Simulation summary

1. YLaAl4 (F-43m): HSE06 (remark: without LO-TO splitting) maximum zone-center phonon frequency (no LO-TO splitting) 354 cm⁻¹
2. Ba2CaTe3 (P-3m1): PBEsol (remark: without LO-TO splitting) maximum zone-center phonon frequency (no LO-TO splitting) 186 cm⁻¹